Computed values

sodium orthostannate (I-4, #82)
functional: the learned potential PET-MAD
E(lowest other structure found) − E(crystal) with both relaxed by an MLIP alone: -72 meV atom⁻¹

CaPtO3 (Cmcm, #63)
functional: the learned potential PET-MAD
E(lowest other structure found) − E(crystal) with both relaxed by an MLIP alone: 94 meV atom⁻¹